crystal & symmetry & case & method & remark & result \\
\hline
tetragonal MgLi₂SiTe₄ & I4̄2m & +2% strain along the [100] axis, no transverse cell relaxation & r2SCAN+SOC & - & E_strained − E_unstrained 1.616 meV/atom; axial stress under uniaxial loading (tensile positive) 0.846 GPa \\
thortveitite-type yttrium pyrosilicate & - & (100) in-plane biaxial strain of -0.75% & vdW-DF3-opt2 & - & E_strained − E_unstrained 0.908 meV/atom; average of the two in-plane principal stresses (tension taken as positive) -1.375 GPa \\
trigonal AlBP₂ & P3m1 & +1.5% strain applied along the [11̄00] axis & DFT (PBEsol) & - & E_strained − E_unstrained 1.955 meV/atom; axial stress under uniaxial loading (tensile positive) 2.667 GPa \\
hexagonal YHBrI & P6₃mc & +2% strain along the [0001] axis, no transverse cell relaxation & r2SCAN+D3(BJ) & - & E_strained − E_unstrained 0.781 meV/atom; axial stress under uniaxial loading (tensile positive) 0.480 GPa \\
trirutile zinc tantalate & - & +3% strain applied along the [001] axis & DFT (PBEsol) & - & E_strained − E_unstrained 8.151 meV/atom; axial stress under uniaxial loading (tensile positive) 7.538 GPa \\
tetragonal TaAsO₅ & P4/nmm & -1.2% strain applied along the [110] axis & DFT (PBEsol) & - & E_strained − E_unstrained 0.865 meV/atom; axial stress under uniaxial loading (tensile positive) -1.786 GPa \\
hexagonal LiSrP & P6̄m2 & (112̄0) in-plane biaxial strain of +1.2% & AM05 & - & E_strained − E_unstrained 2.135 meV/atom; average of the two in-plane principal stresses (tension taken as positive) 1.181 GPa \\
tetragonal GaAl₄P₂As₃ & I4̄m2 & +1.5% strain along the [110] axis, no transverse cell relaxation & PET-OMat-S (machine-learned potential) & - & E_strained − E_unstrained 1.782 meV/atom; axial stress under uniaxial loading (tensile positive) 1.666 GPa \\
wurtzite cadmium selenide & P6₃mc & (101̄0) in-plane biaxial strain of +1% & PBEsol+D3(BJ) & - & E_strained − E_unstrained 1.125 meV/atom; average of the two in-plane principal stresses (tension taken as positive) 0.680 GPa \\
ZrS & P4/nmm & +2% biaxial strain in the (001) plane, other dimensions held & PET-MAD-S 1.6 (machine-learned potential) & doubtful: it relaxed to a cell whose proportions differ from the given one's by over 8% & E_strained − E_unstrained 14.94 meV/atom; average of the two in-plane principal stresses (tension taken as positive) 6.046 GPa \\
GaAs & P42/mnm & +3.6% biaxial strain in the (001) plane & r2SCAN+D4 & - & E_strained − E_unstrained 25.21 meV/atom; average of the two in-plane principal stresses (tension taken as positive) 4.514 GPa \\
monoclinic ordered Cd₀.₄Zn₀.₆O & Cm & -2.4% strain applied along the [100] axis & PET-MAD-S 1.6 (machine-learned potential) & - & E_strained − E_unstrained 2.743 meV/atom; axial stress under uniaxial loading (tensile positive) -2.742 GPa \\
β-HgS & F-43m & -1% uniaxial strain along [001] & PET-MAD-S 1.6+D3(BJ) (machine-learned potential) & - & E_strained − E_unstrained 0.131 meV/atom; axial stress under uniaxial loading (tensile positive) -0.151 GPa \\
rhombohedral ordered InAs₀.₈Sb₀.₂ & R3m & +1.5% strain applied along the [112̄0] axis & HSE06 hybrid DFT & - & E_strained − E_unstrained 1.443 meV/atom; axial stress under uniaxial loading (tensile positive) 1.081 GPa \\
rhombohedral Hf₂TiN₂ & R3̄m & applied [0001]–[11̄00] shear of +1.12% & PET-OMAD-S (machine-learned potential) & - & E_strained − E_unstrained 0.617 meV/atom; shear stress τ 1.383 GPa \\
tetragonal Sr₄Sb₂O & I4mm & (001) in-plane biaxial strain of +1.2% & TM & doubtful & E_strained − E_unstrained 2.653 meV/atom; average of the two in-plane principal stresses (tension taken as positive) 1.178 GPa \\